First-principles data

| crystal | space group | system | method | result |
|---|---|---|---|---|
| MgCdSb4SiBr8 | Cm | - | r2SCAN+rVV10 | magnetization M 0.00 μB per atom |
| RbHf₂Zr₃N₆ | P6̄m2, #187 | - | r2SCAN | magnetization M 0.00 μB per atom |
| La2IrO6 | P21/c | (10-2) surface | r2SCAN | ionization energy 6.05 eV |
| La₂B₈O₁₅ | P2/c, #13 | - | HSE06 | computed band gap 7.12 eV |
| ZnAl₂SiAs₄ | I4̄, #82 | - | HSE06 | formation energy per atom -0.43 eV/atom |
| Ti₂TaO₂N | Pmm2, #25 | - | r2SCAN | K0 249 GPa |
| GaCrSiO5 | P-1 | - | r2SCAN | K0 170 GPa |
| Eu4ZrN4 | R-3m | - | r2SCAN | K0 70 GPa |